Computed values

When Cs4UO5 (I4/m) is calculated with r2SCAN meta-GGA, the net spin moment is 0.00 μB/atom.

We ran DFT (PBE) on NaLaHgI6 (P3) and found that its net spin moment is 0.00 μB/atom.

When orthorhombic CsPb₂Ta₃O₁₀ (Amm2, orthorhombic) is calculated with r2SCAN meta-GGA, the net spin moment is 0.00 μB/atom.

When hexagonal TlYO₂ (P6₃/mmc, hexagonal) is calculated with HSE06 hybrid DFT, the net spin moment is 0.00 μB/atom.

When trigonal SrAcPt₂Sb₂ (P3̄m1, trigonal) is calculated with r2SCAN meta-GGA, the net spin moment is 0.00 μB/atom.

When Hf2NiP (P21/m) is calculated with r2SCAN meta-GGA, the net spin moment is 0.00 μB/atom.

When tetragonal CeGeO₄ (I4₁/amd, tetragonal) is calculated with r2SCAN+rVV10, the net spin moment is 0.00 μB/atom.

We ran r2SCAN+rVV10 on trigonal CsCuMgTe₂ (P3m1, trigonal) and found that its net spin moment is 0.00 μB/atom.

We ran r2SCAN meta-GGA on tetragonal KWO₂N (P4mm, tetragonal) and found that its net spin moment is 0.00 μB/atom.

When monoclinic RbAuP (C2/m, monoclinic) is calculated with r2SCAN+rVV10, the net spin moment is 0.00 μB/atom.

We ran r2SCAN meta-GGA on tetragonal Ra₂SnO₄ (I4/mmm, tetragonal) and found that its net spin moment is 0.00 μB/atom.

We ran DFT (PBEsol) on Ca2AlGe2 (P4/mbm) and found that its net spin moment is 0.00 μB/atom.

We ran r2SCAN meta-GGA on Li2MgSbH (R3m) and found that its net spin moment is 0.00 μB/atom.

We ran r2SCAN+rVV10 on rhombohedral Cs₃NaO₂ (R3̄m, rhombohedral) and found that its net spin moment is 0.00 μB/atom.

When orthorhombic Gd(CN₂)F (Cmcm, orthorhombic) is calculated with r2SCAN meta-GGA, the net spin moment is 0.00 μB/atom.

When Rb2GeBr2Cl2 (I4/mmm) is calculated with r2SCAN+rVV10, the net spin moment is 0.00 μB/atom.

We ran r2SCAN meta-GGA on tetragonal K₂Ba₁₃S₁₄ (I4/m, tetragonal) and found that its net spin moment is 0.00 μB/atom.

We ran vdW-DF3-opt2 on tetragonal LaO (P4/nmm, tetragonal) and found that its net spin moment is 0.00 μB/atom.

We ran r2SCAN meta-GGA on Mg2Ga2O5 (C2/m) and found that its net spin moment is 0.00 μB/atom.

When Y3Au3Sb4 (I-43d) is calculated with r2SCAN meta-GGA, the net spin moment is 0.00 μB/atom.

When TaFeP (Pnma) is calculated with r2SCAN meta-GGA, the net spin moment is 0.00 μB/atom.

When cubic BaCuO₃ (Pm3̄m, cubic) is calculated with r2SCAN+rVV10 (remark: the magnetic order is undecided), the net spin moment is 0.08 μB/atom.

We ran HSE06 hybrid DFT on zavaritskite (BiOF) and found that its net spin moment is 0.00 μB/atom.

When orthorhombic Rb₂Ni₃Se₄ (Fmmm, orthorhombic) is calculated with r2SCAN meta-GGA, the net spin moment is 0.00 μB/atom.

When Rb2AuBrF8 (Immm) is calculated with r2SCAN+rVV10, the net spin moment is 0.00 μB/atom.

We ran HSE06 hybrid DFT on hexagonal In₂GaAlO₆ (P6̄m2, hexagonal) and found that its net spin moment is 0.00 μB/atom.

We ran r2SCAN meta-GGA on tetragonal ZrCo₂B₂ (I4/mmm, tetragonal) and found that its net spin moment is 0.00 μB/atom.

We ran DFT (PBEsol) on orthorhombic SrCaInN (Cmcm, orthorhombic) and found that its net spin moment is 0.00 μB/atom.

We ran r2SCAN meta-GGA on cubic KMgBS₃ (P2₁3, cubic) and found that its net spin moment is 0.00 μB/atom.

When hexagonal V₅P₃ (P6₃/mcm, hexagonal) is calculated with r2SCAN meta-GGA (remark: the magnetic order is undecided), the net spin moment is 0.01 μB/atom.

When hexagonal YbAuTl (P6̄2m, hexagonal) is calculated with r2SCAN meta-GGA, the net spin moment is 0.00 μB/atom.

We ran r2SCAN meta-GGA on hexagonal CaYAl₂Si₂ (P6̄m2, hexagonal) and found that its net spin moment is 0.00 μB/atom.